First-principles data

Task: estimate the HISS result for two H trapped at one O vacancy in amorphous In–Ga–Zn–O with an In:Ga:Zn cation ratio of 3:1:1 (remark: a learned potential made the glass; not checked against measurements; a larger cell would probably lower r2SCAN's barrier at most sites).
Answer: standard deviation across sites of the lowest single-step barrier for H2 formation from two metal-bound H atoms in charge state 0 0.26 eV

Task: estimate the HISS result for vacant O site in amorphous In–Ga oxide (In:Ga = 1:2) (remark: a learned potential made the glass; not checked against measurements).
Answer: std. dev. over sites of the lowest single-hop barrier for the vacancy to move, charge +2 0.57 eV

Q: What does HSE06 (relaxed in HSE06) give for interstitial H in amorphous In-Ga oxide (In:Ga = 1:1) (remark: a learned potential made the glass; not checked against measurements; in r2SCAN it would probably ionise first at some sites)?
A: The lowest single-hop barrier, standard deviation over sites (q = -1, H moves among the metals) is 0.27 eV.

Q: What does HSE06 (relaxed in HSE06) give for V_O–H complex with a single H in low-density a-InGaZnO4 (density 5.24 g/cm³) (remark: a learned potential made the glass; not checked against measurements)?
A: The inter-site standard deviation of the lowest single-step barrier, metal-bound H to hydroxyl, charge +1 is 0.28 eV and the lowest single-hop barrier, standard deviation over sites (q = +1, H moves among the metals) is 0.72 eV.

Q: What does HSE06 give for one H atom captured in an O vacancy in a-InGaZnO_x (In:Ga:Zn = 1:1:4) (remark: a learned potential made the glass; not checked against measurements; in r2SCAN it would probably ionise first at some sites)?
A: The inter-site standard deviation of the lowest single-step barrier, metal-bound H to hydroxyl, charge +1 is 0.19 eV and the lowest single-hop barrier, standard deviation over sites (q = +1, H moves among the metals) is 0.66 eV.

Task: estimate the DD-PBE0 result for amorphous indium gallium zinc oxide (In:Ga:Zn = 2:3:1 in atomic ratio) with interstitial hydrogen (remark: a learned potential made the glass; not checked against measurements).
Answer: σ of the lowest one-hop proton barrier to another O over sites, charge +1 0.28 eV

Q: What does HSE06 give for one H atom captured in an O vacancy in a-InGaZnO_x (In:Ga:Zn = 3:1:2) (remark: a learned potential made the glass; not checked against measurements; in r2SCAN it would probably ionise first at some sites)?
A: The inter-site standard deviation of the lowest single-step barrier, metal-bound H to hydroxyl, charge +1 is 0.44 eV and the lowest single-hop barrier, standard deviation over sites (q = +1, H moves among the metals) is 0.46 eV.

Task: estimate the HSE06 result for an O vacancy holding one H in amorphous In-Zn oxide (In:Zn = 1:3) (remark: a learned potential made the glass; not checked against measurements; in r2SCAN it would probably ionise first at some sites).
Answer: inter-site standard deviation of the lowest single-step barrier, metal-bound H to hydroxyl, charge +1 0.29 eV

Q: What does DD-PBE0 give for amorphous indium gallium zinc oxide (In:Ga:Zn = 1:1:2 in atomic ratio) with interstitial hydrogen (remark: a learned potential made the glass; not checked against measurements)?
A: The σ of the lowest one-hop proton barrier to another O over sites, charge +1 is 0.24 eV.

Task: estimate the r²SCAN result for two H trapped at one O vacancy in amorphous In–Ga–Zn–O with an In:Ga:Zn cation ratio of 2:1:1 (remark: a learned potential made the glass; not checked against measurements).
Answer: lowest single-hop barrier, standard deviation over sites (q = 0, H moves among the metals) 0.23 eV and site-to-site variation (1σ) in the lowest single-hop activation barrier for 2 metal–H → metal–H + hydroxyl with net charge 0 0.43 eV

Task: estimate the HSE06 (relaxed in HSE06) result for two H trapped at one O vacancy in amorphous In–Ga–Zn–O with an In:Ga:Zn cation ratio of 1:2:1 (remark: a learned potential made the glass; not checked against measurements).
Answer: site-to-site variation (1σ) in the lowest single-hop activation barrier for 2 metal–H → metal–H + hydroxyl with net charge 0 0.24 eV and lowest single-hop barrier, standard deviation over sites (q = 0, H moves among the metals) 0.43 eV

Task: estimate the r²SCAN result for hydrogen interstitial (H_i) in amorphous Ga-Zn oxide with Ga:Zn = 1:2 (remark: a learned potential made the glass; not checked against measurements; in r2SCAN it would probably ionise first at some sites).
Answer: lowest single-hop barrier, standard deviation over sites (q = -1, H moves among the metals) 0.33 eV

Q: What does r²SCAN give for an O vacancy holding one H in amorphous In-Zn oxide (In:Zn = 1:2) (remark: a learned potential made the glass; not checked against measurements; in r2SCAN it would probably ionise first at some sites)?
A: The inter-site standard deviation of the lowest single-step barrier, metal-bound H to hydroxyl, charge +1 is 0.46 eV and the lowest single-hop barrier, standard deviation over sites (q = +1, H moves among the metals) is 0.67 eV.

Task: estimate the DD-PBE0 result for an O vacancy in amorphous In-Ga-Zn oxide (In:Ga:Zn = 1:3:6) (remark: a learned potential made the glass; not checked against measurements).
Answer: std. dev. over sites of the lowest single-hop barrier for the vacancy to move, charge +2 0.30 eV

Task: estimate the HSE06 result for one H trapped in an O vacancy in amorphous In2O3 (remark: a learned potential made the glass; not checked against measurements; in r2SCAN it would probably ionise first at some sites).
Answer: inter-site standard deviation of the lowest single-step barrier, metal-bound H to hydroxyl, charge +1 0.28 eV

Task: estimate the HISS result for O vacancy in a-Ga2O3 (remark: a learned potential made the glass; not checked against measurements).
Answer: std. dev. over sites of the lowest single-hop barrier for the vacancy to move, charge +2 0.32 eV

Q: What does HSE06 (relaxed in HSE06) give for amorphous indium gallium zinc oxide (In:Ga:Zn = 1:4:1 in atomic ratio) with interstitial hydrogen (remark: a learned potential made the glass; not checked against measurements)?
A: The σ of the lowest one-hop proton barrier to another O over sites, charge +1 is 0.25 eV.